Computed values

RPBE predicts that Ni at the Σ3 (111)[1-10] symmetric tilt grain boundary of bcc Mo (0.69 nm² per solute atom) (remark: only its sign in r2SCAN was checked against measurements) has a Rice-Wang embrittlement energy per solute atom, signed negative for embrittlers and positive for cohesion enhancers, solute not redistributed after cleavage of 0.21 eV.

DFT-r2SCAN predicts that interstitial B at the coincidence interface of tetragonal WSi2(110) with Ti-terminated TiN(111) (one solute atom per 0.71 nm², matched at 4:9 surface cells, rotated by 0.2°, TiN strained by 1.2% and 0.4%) (remark: this method missed its lab check; an idealized interface, with no sites tried inside the TiN; the conductor would break within itself first) has a change in Griffith work of interfacial separation per solute atom (Rice-Wang, negative if embrittling), solute on the WSi2 fracture surface of -0.28 eV and a change in work of separation per unit area, solute on the WSi2 fracture surface of -0.06 J/m².